Calculated properties

amorphous Sn0.4Zn0.39In0.21O1.505 was studied in r2SCAN+rVV10 (remark: a learned potential made the glass), where its mass density (ρ) equals 6.429 g cm⁻³, its tensile modulus equals 116.584 GPa, its mean cationic coordination number ⟨CN⟩ equals 5.298, its average nearest-neighbor bond length equals 2.074 Å and its formation energy per atom equals -1.710 eV per atom.